* C₇H₆N₄Se [No. 2]: rVV10 length of lattice vector a 3.828 Å, b-axis length 8.333 Å, unit cell dimension c 12.49 Å, density 1.915 g/cc, nearest-neighbor distance averaged over all atoms 1.246 Å
* SiGe [No. 91]: r²SCAN length of lattice vector a 5.548 Å, unit cell dimension c 5.548 Å, density 3.918 g/cc, nearest-neighbor distance averaged over all atoms 2.385 Å
* GaCd₂AgS₄ [No. 121]: HSE formation energy -0.69 eV atom⁻¹
* Mo₃W₂Ta [No. 139]: MVS mean density of states in a window of roughly ±0.4 eV centred on EF 0.416 states/eV per atom
* Pt₇Mn [No. 65]: GGA-PBEsol formation energy -0.16 eV atom⁻¹
* PdMnLa₄N₄ [No. 65]: r²SCAN formation energy -1.34 eV atom⁻¹
* C15 ScAl2 [Fd-3m], on the lattice of UAl2: GGA-PBEsol nearest-neighbor distance averaged over all atoms 2.847 Å, average distance from the Sc site to its 16 nearest neighbors 3.192 Å
* Zn₂Au₂LaCd [No. 164]: r²SCAN formation energy -0.53 eV atom⁻¹